Calculated properties

r2SCAN + SOC + Boltzmann transport with a constant mean free path predicts that Pd<sub>5</sub>Ga<sub>3</sub> [Pbam, no. 55] (r2SCAN structure, axes c < a < b) (remark: the same calculation in r2SCAN missed its lab check; a component's sign depends on the scattering that is assumed) has a low-field ordinary Hall constant at 295 K for a field applied along the a direction (positive if hole-like) of -2.35 ×10⁻¹⁰ m³/C, an ordinary R<sub>H</sub> (B ∥ b, B → 0, 295 K) of -4.35 ×10⁻¹⁰ m³/C, a weak-field ordinary Hall constant at 295 K for a c-axis field (positive if hole-like) of -4.02 ×10⁻¹⁰ m³/C and an ordinary Hall coefficient R<sub>0</sub> in the weak-field limit at 295 K, averaged over directions (negative for electron-like carriers) of -3.57 ×10⁻¹⁰ m³/C.
PBEsol + Boltzmann transport with a constant mean free path gives Ta<sub>6</sub>Ga<sub>5</sub> [P6<sub>3</sub>/mmc, no. 194] (r2SCAN structure) (remark: the same calculation in r2SCAN missed its lab check) a low-field ordinary Hall constant at 295 K for a field applied along the a direction (positive if hole-like) of 7.08 ×10⁻¹⁰ m³/C, a weak-field ordinary Hall constant at 295 K for a c-axis field (positive if hole-like) of 8.76 ×10⁻¹⁰ m³/C and an ordinary Hall coefficient R<sub>0</sub> in the weak-field limit at 295 K, averaged over directions (negative for electron-like carriers) of 7.64 ×10⁻¹⁰ m³/C.